DFT results

monoclinic Hg<sub>4</sub>ZnTe<sub>5</sub> (Cm), V<sub>Te</sub>[0] defect (site 3 of 5), relative to the pure elements, supercell of 30 atoms
functional: DFT-PBEsol
defect formation energy: 1.5 eV